Calculated properties

* Li2Sr12Mn4Ru3O27 (P3): r²SCAN+U maximum local magnetic moment 4.15 μB, volume magnetization μ0M 0.00 T, min(E_non-FM) − EFM -39 meV per magnetic atom
* Ba₂SiTe₄ (P2₁/m, no. 11): r2SCAN shear modulus of elasticity 11 GPa, elastic modulus 28 GPa
* Ba₃RhNb₄O₁₅ (P4/mbm, no. 127): r2SCAN bulk modulus B0 164 GPa
* FeCoGe₂ (P2₁, no. 4): r2SCAN density 8.67 g/cm3, energy relative to the most stable decomposition products 151 meV/atom, cohesive energy per atom 4.25 eV/atom, D(EF) 0.43 per eV per atom